{"compound": "wurtzite GaN", "space_group": "P63mc", "system": "Fe on Ga's site next to a vacancy of Ga, charge -3, spin 5/2, about C1 symmetry, nucleus: Ga with 4 N at 1.86 to 1.98 Å, 3.13 Å from the atom with the most spin", "method": "PBEsol on HSE06 geometries", "remark": "the isotropic part lacks core polarization", "⁶⁹Ga isotropic hyperfine coupling [MHz]": 26.4, "dipolar hyperfine coupling T(⁶⁹Ga) (A∥ = A_iso + 2T) [MHz]": 1.95}
{"compound": "β-Ga2O3", "space_group": "C2/m", "system": "Al on Ga's site next to a vacancy of Ga, charge -1, spin 1, on the Ga site with 4 O at a mean 1.84 Å and the Ga site with 4 O at a mean 1.84 Å, about C2h symmetry, nucleus: Ga with 4 O at 1.82 to 1.86 Å, 4.28 Å from the atom with the most spin, mean of 2 alike", "method": "DD-PBE0 on HSE06 geometries", "remark": "the isotropic part lacks core polarization", "⁶⁹Ga isotropic hyperfine coupling [MHz]": -1.89, "dipolar hyperfine coupling T(⁶⁹Ga) (A∥ = A_iso + 2T) [MHz]": 0.18}